Computed values

r2SCAN predicts that WV3N4 (space group Cmm2) has a volume per atom of 8.9 Å³ per atom.

PBEsol predicts that Mg2LaAs2 (space group P-3m1) has an a of 4.359 angstrom, a unit cell dimension c of 7.166 angstrom, a density ρ of 4.751 g/cm³ and a ⟨d_NN⟩ of 2.731 angstrom.

MACE-MPA-0 (machine-learned potential) gives Zn4SSeTe2 (space group P3m1) an elastic stiffness c44 of 18.14 GPa, a Poisson's ratio ν_H in the Hill approximation of 0.310, a v_L (polycrystal) of 3.885 km/s, a polycrystalline transverse sound velocity of 2.039 km/s and a θ_D from elastic constants of 229.3 K.

TM predicts that iron monosilicide (space group P6/mmm) (keeping the FeGe lattice) has a DOS within ~0.2 eV of E_F of 0.630 states/eV per atom, a spin polarization ratio near the Fermi energy of -45.67 % and a maximum site-projected spin moment of 1.438 Bohr magnetons.